Ti4RbN5 (R-3m) | r2SCAN, for its lowest face | electron work function: 2.53 eV